solute Si at the Σ11 (332) [1-10] symmetric tilt boundary of a bcc Mo bicrystal, taking the place of molybdenum atoms, 1.07 solute atoms per square nanometre; r2SCAN meta-GGA; shortest Si-Mo distance 2.51 Å; Bader charge of the Si solute -0.64 e; expansion normal to the boundary, relative to the clean one -0.05 Å
P21/c ZrO2 with 12.5% of the cations replaced by Al and 6.25% by W, stress-free, Zr26Al4W2O64 SQS supercell, one configuration; HSE06 hybrid DFT (remark: not checked against measurements); shortest edge of the pseudocubic cell 5.095 Å; middle edge of the pseudocubic cell 5.103 Å; longest edge of the pseudocubic cell 5.334 Å